r2SCAN gives O diffusion along the coincidence interface of Ru(0001) with Si-terminated 3C-SiC(111) (4:3 coincidence cell, rotation angle 30°, SiC strained by 1.4% and 1.4%) (remark: this method missed its lab check; an idealized interface) a segregation energy from its most stable site in bulk Ru (negative if bound) of -2.78 eV.
RPBE predicts that Co diffusion along the Σ7 (21-30)[0001] symmetric tilt grain boundary in hcp Ru (remark: the same calculation in r2SCAN missed its lab check) has a segregation energy from its most stable site in bulk Ru (negative if bound) of -0.42 eV.